trigonal Pb3Zn3Se5Te (P3m1, #156) | r2SCAN | volume 31 Å³ per atom
Ba2SrTe3 (P-3m1) | r2SCAN (remark: without LO-TO splitting) | highest zone-center phonon 141 cm⁻¹
monoclinic Hg3MgTeSe3 (Cm, #8) | evGW0@r2SCAN | computed smallest direct gap 0.552 eV
cubic CuIrSc2 (Fm-3m, #225) | PBEsol | electron-phonon coupling constant λ 0.279 | electrons' mean free path at 300 K 8.525 nm